{"formula": "Sr2Rh2Sn intermetallic", "sg": "C2/c", "xc": "DFT (r2SCAN)", "elastic modulus c44 [GPa]": 28.8, "elastic modulus c55 [GPa]": 31.3, "elastic modulus c66 [GPa]": 34.4, "elastic modulus c15 [GPa]": -11.5, "elastic modulus c25 [GPa]": -1.3, "elastic modulus c35 [GPa]": -2.4}
{"formula": "C14H22I2N2O4PtS2", "sg": "P-1", "xc": "r²SCAN+rVV10", "elastic modulus c45 [GPa]": -1.8, "elastic modulus c46 [GPa]": 3.2, "elastic modulus c56 [GPa]": -3.2}
{"formula": "palladium aluminum silicide Pd5AlSi", "sg": "P4/mmm", "xc": "DFT (r2SCAN)", "elastic modulus c11 [GPa]": 244, "elastic modulus c12 [GPa]": 156, "elastic modulus c13 [GPa]": 145, "elastic modulus c33 [GPa]": 253, "elastic modulus c44 [GPa]": 76.1, "elastic modulus c66 [GPa]": 99.7}
{"formula": "C12H8O3", "sg": "P-1", "xc": "r²SCAN+rVV10", "elastic modulus c45 [GPa]": -3.8, "elastic modulus c46 [GPa]": 2.1, "elastic modulus c56 [GPa]": -6.0}
{"formula": "NbPd6Zn intermetallic", "sg": "P4/mmm", "xc": "DFT (r2SCAN)", "elastic modulus c11 [GPa]": 254, "elastic modulus c12 [GPa]": 162, "elastic modulus c13 [GPa]": 154, "elastic modulus c33 [GPa]": 241, "elastic modulus c44 [GPa]": 103, "elastic modulus c66 [GPa]": 98.7}
{"formula": "C8H23AgN2O5", "sg": "P-1", "xc": "r²SCAN+rVV10", "elastic modulus c24 [GPa]": -1.7, "elastic modulus c25 [GPa]": 2.2, "elastic modulus c26 [GPa]": -0.1, "elastic modulus c34 [GPa]": -2.5, "elastic modulus c35 [GPa]": 5.8, "elastic modulus c36 [GPa]": 0.3}
{"formula": "yttrium palladium silicide Y2PdSi2", "sg": "C2/m", "xc": "DFT (r2SCAN)", "elastic modulus c44 [GPa]": 69.1, "elastic modulus c55 [GPa]": 63.7, "elastic modulus c66 [GPa]": 73.0, "elastic modulus c15 [GPa]": -3.0, "elastic modulus c25 [GPa]": 6.7, "elastic modulus c35 [GPa]": 9.9}
{"formula": "strontium rhodium arsenide Sr2Rh6As5", "sg": "I4/mmm", "xc": "DFT (r2SCAN)", "elastic modulus c11 [GPa]": 191, "elastic modulus c12 [GPa]": 89.0, "elastic modulus c13 [GPa]": 66.3, "elastic modulus c33 [GPa]": 96.7, "elastic modulus c44 [GPa]": 23.8, "elastic modulus c66 [GPa]": 87.1}
{"formula": "MgNiP2O7", "sg": "C2", "xc": "r²SCAN+U", "elastic modulus c44 [GPa]": 109, "elastic modulus c55 [GPa]": 75.3, "elastic modulus c66 [GPa]": 38.0, "elastic modulus c15 [GPa]": 13.9, "elastic modulus c25 [GPa]": 18.3, "elastic modulus c35 [GPa]": 13.8}
{"formula": "C16H24AgKN4O12", "sg": "I4/m", "xc": "r²SCAN+rVV10", "elastic modulus c16 [GPa]": -6.7}
{"formula": "AgH3C5O3S", "sg": "P-1", "xc": "DFT (r2SCAN)", "elastic modulus c44 [GPa]": 15.6, "elastic modulus c55 [GPa]": 12.6, "elastic modulus c66 [GPa]": 4.0, "elastic modulus c14 [GPa]": -0.6, "elastic modulus c15 [GPa]": 5.0, "elastic modulus c16 [GPa]": 2.8}
{"formula": "C18H18Cl2F4N2Pd", "sg": "P-1", "xc": "r²SCAN+rVV10", "elastic modulus c24 [GPa]": -0.3, "elastic modulus c25 [GPa]": -1.3, "elastic modulus c26 [GPa]": -1.2, "elastic modulus c34 [GPa]": 6.6, "elastic modulus c35 [GPa]": -6.3, "elastic modulus c36 [GPa]": 0.4}
{"formula": "BaAsSe3", "sg": "P21/c", "xc": "r²SCAN+rVV10", "elastic modulus c46 [GPa]": -4.5}
{"formula": "V4InC2S", "sg": "P-6m2", "xc": "DFT (r2SCAN)", "elastic modulus c11 [GPa]": 321, "elastic modulus c12 [GPa]": 77.4, "elastic modulus c13 [GPa]": 126, "elastic modulus c33 [GPa]": 310, "elastic modulus c44 [GPa]": 123}
{"formula": "AgBSe2", "sg": "P-1", "xc": "r²SCAN+rVV10", "elastic modulus c45 [GPa]": 0.0, "elastic modulus c46 [GPa]": 0.7, "elastic modulus c56 [GPa]": 1.2}
{"formula": "hafnium molybdenum boride Hf3MoB4", "sg": "Pm", "xc": "DFT (r2SCAN)", "elastic modulus c11 [GPa]": 378, "elastic modulus c12 [GPa]": 128, "elastic modulus c13 [GPa]": 123, "elastic modulus c22 [GPa]": 483, "elastic modulus c23 [GPa]": 120, "elastic modulus c33 [GPa]": 436}
{"formula": "calcium palladium scandium oxide CaPdScO4", "sg": "C2/c", "xc": "DFT (r2SCAN)", "elastic modulus c11 [GPa]": 239, "elastic modulus c12 [GPa]": 92.0, "elastic modulus c13 [GPa]": 139, "elastic modulus c22 [GPa]": 128, "elastic modulus c23 [GPa]": 78.5, "elastic modulus c33 [GPa]": 218}
{"formula": "ScAuAl2 intermetallic", "sg": "Cmcm", "xc": "DFT (r2SCAN)", "elastic modulus c44 [GPa]": 54.2, "elastic modulus c55 [GPa]": 89.2, "elastic modulus c66 [GPa]": 59.2}
{"formula": "zinc manganese selenide Zn4MnSe5", "sg": "I-4", "xc": "r²SCAN+rVV10", "elastic modulus c16 [GPa]": 9.4}
{"formula": "lanthanum hafnium platinum germanide La2HfPt3Ge4", "sg": "P-4m2", "xc": "DFT (r2SCAN)", "elastic modulus c11 [GPa]": 178, "elastic modulus c12 [GPa]": 85.9, "elastic modulus c13 [GPa]": 99.1, "elastic modulus c33 [GPa]": 180, "elastic modulus c66 [GPa]": 38.1}
{"formula": "scandium hafnium zirconium germanide ScHfZr4Ge4", "sg": "P4/m", "xc": "DFT (r2SCAN)", "elastic modulus c16 [GPa]": -2.0}
{"formula": "Ba3Sr2Au4Zn2 intermetallic", "sg": "P-3m1", "xc": "r²SCAN+rVV10", "elastic modulus c11 [GPa]": 49.1, "elastic modulus c12 [GPa]": 35.2, "elastic modulus c13 [GPa]": 23.7, "elastic modulus c33 [GPa]": 31.3, "elastic modulus c44 [GPa]": 13.2, "elastic modulus c14 [GPa]": 1.4}
{"formula": "IrPtBi4 intermetallic", "sg": "P2/m", "xc": "r²SCAN+rVV10", "elastic modulus c46 [GPa]": 12.9}
{"formula": "LaSc2Pt4Al intermetallic", "sg": "R-3m", "xc": "DFT (r2SCAN)", "elastic modulus c11 [GPa]": 177, "elastic modulus c12 [GPa]": 95.5, "elastic modulus c13 [GPa]": 89.3, "elastic modulus c33 [GPa]": 110, "elastic modulus c44 [GPa]": 34.5, "elastic modulus c14 [GPa]": 4.4}
{"formula": "rhodium iridium germanide RhIr3Ge4", "sg": "Pm", "xc": "DFT (r2SCAN)", "elastic modulus c44 [GPa]": 73.9, "elastic modulus c55 [GPa]": 78.9, "elastic modulus c66 [GPa]": 98.6, "elastic modulus c15 [GPa]": -1.0, "elastic modulus c25 [GPa]": -3.0, "elastic modulus c35 [GPa]": 0.2}
{"formula": "Ba3MgSn2", "sg": "Ibam", "xc": "DFT (r2SCAN)", "elastic modulus c44 [GPa]": 14.2, "elastic modulus c55 [GPa]": 18.1, "elastic modulus c66 [GPa]": 17.4}
{"formula": "calcium nickel ruthenium carbide Ca4Ni2RuC5", "sg": "C2/m", "xc": "DFT (r2SCAN)", "elastic modulus c46 [GPa]": 1.4}
{"formula": "TBCCO-2212", "sg": "I4/mmm", "xc": "DFT (r2SCAN)", "elastic modulus c11 [GPa]": 168, "elastic modulus c12 [GPa]": 104, "elastic modulus c13 [GPa]": 49.0, "elastic modulus c33 [GPa]": 113, "elastic modulus c44 [GPa]": 25.2, "elastic modulus c66 [GPa]": 75.1}
{"formula": "CuGe2SiAs4", "sg": "Fmm2", "xc": "DFT (r2SCAN)", "elastic modulus c11 [GPa]": 98.5, "elastic modulus c12 [GPa]": 56.1, "elastic modulus c13 [GPa]": 33.9, "elastic modulus c22 [GPa]": 102, "elastic modulus c23 [GPa]": 75.2, "elastic modulus c33 [GPa]": 73.5}
{"formula": "V4O3F9", "sg": "P1", "xc": "r²SCAN+U", "elastic modulus c11 [GPa]": 74.4, "elastic modulus c12 [GPa]": 1.6, "elastic modulus c13 [GPa]": -8.1, "elastic modulus c22 [GPa]": 138, "elastic modulus c23 [GPa]": 25.6, "elastic modulus c33 [GPa]": 60.5}
{"formula": "rhodium iridium telluride Rh2IrTe6", "sg": "C2/m", "xc": "DFT (r2SCAN)", "elastic modulus c11 [GPa]": 192, "elastic modulus c12 [GPa]": 60.0, "elastic modulus c13 [GPa]": 62.7, "elastic modulus c22 [GPa]": 177, "elastic modulus c23 [GPa]": 57.3, "elastic modulus c33 [GPa]": 111}
{"formula": "Sr3InGa intermetallic", "sg": "Cmcm", "xc": "DFT (r2SCAN)", "elastic modulus c44 [GPa]": 17.0, "elastic modulus c55 [GPa]": 16.1, "elastic modulus c66 [GPa]": 18.4}